hexagonal elpasolite AlCs2F6Na | r2SCAN meta-GGA | F_vib(50 K) 46 meV atom⁻¹ | F_vib(100 K) 42 meV atom⁻¹ | F_vib(200 K) 27 meV atom⁻¹ | F_vib(298 K) 2 meV atom⁻¹ | F_vib(600 K) -115 meV atom⁻¹ | F_vib(1000 K) -327 meV atom⁻¹
P8Sr5 (C2/m) | r2SCAN+rVV10 and r2SCAN | strongest infrared line wavenumber 444 cm-1 | maximum IR mode intensity 1297 km/mol | total integrated IR intensity 6237 km/mol | maximum polar-mode LO frequency ωLO 474 cm-1
FPSrZn (P4/nmm) | r2SCAN meta-GGA | rms displacement of F along c at 298 K 0.104 Å | F RMS displacement ⊥ c at 298 K 0.096 Å
Ca3Ga2O6 (I4/mmm) | r2SCAN meta-GGA (remark: without LO-TO splitting) | highest phonon wavenumber at q = 0 (without LO–TO splitting) 701 cm-1
Sr4SnS5 (I4), holes | HSE06 + spin-orbit coupling | maximum PF/τ at 300 K 27 ×10¹⁰ W/(m K² s) | maximum PF/τ at 600 K 38 ×10¹⁰ W/(m K² s) | maximum PF/τ at 900 K 41 ×10¹⁰ W/(m K² s)
La2OSeF2 (R-3m), holes | r2SCAN + spin-orbit coupling | thermopower at 900 K for a doping level of 1e+18 cm⁻³ 692 μV/K | thermopower at 900 K for a doping level of 1e+19 cm⁻³ 494 μV/K | thermopower at 900 K for a doping level of 1e+20 cm⁻³ 300 μV/K | thermopower at 900 K for a doping level of 1e+21 cm⁻³ 136 μV/K
SmZrF7 (P21/c) | r2SCAN meta-GGA | F_vib(50 K) 48 meV atom⁻¹ | F_vib(100 K) 45 meV atom⁻¹ | F_vib(200 K) 31 meV atom⁻¹ | F_vib(298 K) 8 meV atom⁻¹ | F_vib(600 K) -103 meV atom⁻¹ | F_vib(1000 K) -308 meV atom⁻¹
LuCuS2 (Pnma), at 300 K | r2SCAN meta-GGA | frequency at 50% cumulative lattice thermal conductivity for 100 nm grains 44 cm-1 | frequency at 90% cumulative lattice thermal conductivity for 100 nm grains 124 cm-1